DFT results

Q: What does MACE-MPA-0 (machine-learned potential) give for Al$_{3}$InNP$_{2}$As in Pm?
A: The E$_{f}$ is -0.47 eV/atom.

Q: What does GGA-PBEsol give for MgGa$_{2}$ in P6/mmm?
A: The E$_{f}$ is -0.13 eV/atom.
Experiment gives MgGa2 (phase not stated) a formation enthalpy of -27.72 kJ/mol (derived from measured fusion and liquid mixing enthalpies, fusion and mixing calorimetry).

Task: estimate the LDA result for TaCu$_{3}$ in P4/mmm.
Answer: E$_{f}$ 0.37 eV/atom

Task: estimate the rVV10 result for TiPt$_{2}$SSe$_{5}$ in P3m1.
Answer: E$_{f}$ -0.60 eV/atom